First-principles data

PBEsol predicts that rhombohedral In$_3$AlO$_6$ (indium aluminum oxide) (R3) (ε_[0001] = -2.4%, uniaxial) has a calculated lowest direct band-gap energy E$_{dir}$ of 1.696 eV.